Simulation summary

We ran RPBE on FeB-type HfSi and found that its density of states within about 0.2 eV of the Fermi level is 0.228 states/eV per atom. When the (001) surface of rock-salt ZrN (Fm-3m) (9.1 Å film) is calculated with GGA-PBEsol, the density of states within about 0.2 eV of the Fermi level is 0.424 states/eV per atom. When TiS (P63/mmc) is calculated with GGA-PBE, the density of states within about 0.2 eV of the Fermi level is 0.582 states/eV per atom and the mean Fermi velocity is 2.793 10⁵ m/s. When the orthorhombic FePdNi (0 1 0) surface (Imm2, no. 44) (slab thickness = 5.3 Å) is calculated with LDA, the density of states within about 0.2 eV of the Fermi level is 1.243 states/eV per atom, the spin polarisation near the Fermi level is -67.67 % and the largest spin moment on one atom is 2.981 μB. When the tetragonal TiWRu2 (1 1 0) surface (P4/mmm, no. 123) (slab thickness = 8.4 Å) is calculated with GGA-PBE, the density of states within about 0.2 eV of the Fermi level is 0.918 states/eV per atom. When a (100) film of ReCoB (about 8 Å thick) is calculated with GGA-PBEsol, the density of states within about 0.2 eV of the Fermi level is 0.841 states/eV per atom. We ran GGA-PBEsol on the monoclinic Hf2CuAl3 (0 1 0) surface (Cm, no. 8) (slab thickness = 8.6 Å) and found that its density of states within about 0.2 eV of the Fermi level is 0.538 states/eV per atom. We ran r²SCAN on the hexagonal ScOs2 (10-10) surface (P63/mmc, no. 194) (slab thickness = 13.4 Å) and found that its density of states within about 0.2 eV of the Fermi level is 1.042 states/eV per atom.